## Al(CH3)Cl(a) → AlCl(a) + CH3(a) on the rhodium (100) surface
harmonic transition-state theory on rev-vdW-DF2 results
remark: this method missed its lab check on barriers; the saddle is mainly another motion than the bond's breaking
log10 of the forward rate constant in s⁻¹ (200 °C): 9.4
log10 of the forward rate constant in s⁻¹ (300 °C): 9.8
log10 of the forward rate constant in s⁻¹ (400 °C): 10.1
log10 of the backward rate constant in s⁻¹ (300 °C, per site at unit coverages): 6.2

## HCHO* → CH2* + O* on Ru(0001) at a p-cymene precoverage of 0.6 nm⁻², 1.59 nm² cell, cymene: p-cymene
harmonic transition-state theory on rev-vdW-DF2 results
remark: this method missed its lab check on clean surfaces' barriers
log10 of the forward rate constant in s⁻¹ (200 °C): 3.9
log10 of the forward rate constant in s⁻¹ (300 °C): 5.6
log10 of the forward rate constant in s⁻¹ (400 °C): 6.8
log10 of the backward rate constant in s⁻¹ (300 °C, per site at unit coverages): -5.0

## the reaction NHNH* → NHN* + H* on Ir(100)
harmonic transition-state theory on rev-vdW-DF2 results
remark: this method missed its lab check on barriers
log10 of the forward rate constant in s⁻¹ (200 °C): 2.8
log10 of the forward rate constant in s⁻¹ (300 °C): 4.7
log10 of the forward rate constant in s⁻¹ (400 °C): 6.0
log10 of the backward rate constant in s⁻¹ (300 °C, per site at unit coverages): 4.1
log10 of the reaction probability per collision from the gas (300 °C): 0.0

## Si2H6* → SiH3SiH2* + H* on Mo(110) precovered with 7.1 F/nm², cell cross-section 1.12 nm^2
harmonic transition-state theory on optB88-vdW//rev-vdW-DF2 results
remark: the same calculation in rev-vdW-DF2 missed its lab check on clean surfaces' barriers; the layer rearranges into a higher form than its reference, and a lower one may exist; an adsorbate has partly split; an adsorbed state may be short-lived; it may split as it lands
log10 of the forward rate constant in s⁻¹ (200 °C): 11.6
log10 of the forward rate constant in s⁻¹ (300 °C): 11.9
log10 of the forward rate constant in s⁻¹ (400 °C): 12.2

## reaction AlH3F* + ZrF3* → ZrHF3* + AlH2F* on D0₂₃-structured ZrAl3(110) with Al termination
harmonic transition-state theory on rev-vdW-DF2 results
remark: this method missed its lab check on barriers
log10 of the forward rate constant in s⁻¹ (200 °C, per site at unit coverages): 10.8
log10 of the forward rate constant in s⁻¹ (300 °C, per site at unit coverages): 11.3
log10 of the forward rate constant in s⁻¹ (400 °C, per site at unit coverages): 11.6
log10 of the backward rate constant in s⁻¹ (300 °C, per site at unit coverages): 4.7

## ligand-loss step in which adsorbed Al(CH3CH(CH2)CH3)(Cp) sheds its CH3CH(CH2)CH3 ligand, which stays adsorbed, leaving Al(Cp)*, on the NiAl(100) surface terminated by Al
harmonic transition-state theory on rev-vdW-DF2 results
remark: this method missed its lab check on barriers; an adsorbate's ring lies on the surface, and has nearly left its metal
log10 of the forward rate constant in s⁻¹ (200 °C): 6.3
log10 of the forward rate constant in s⁻¹ (300 °C): 7.4
log10 of the forward rate constant in s⁻¹ (400 °C): 8.1
log10 of the backward rate constant in s⁻¹ (300 °C, per site at unit coverages): 4.3

## the reaction CH3CHCH2* → CH2CHCH2* + H* on Al/Cu-terminated θ-CuAl2(101)
harmonic transition-state theory on rev-vdW-DF2 results
remark: this method missed its lab check on barriers
log10 of the forward rate constant in s⁻¹ (200 °C): 7.4
log10 of the forward rate constant in s⁻¹ (300 °C): 8.5
log10 of the forward rate constant in s⁻¹ (400 °C): 9.3
log10 of the reaction probability per collision from the gas (300 °C): -5.5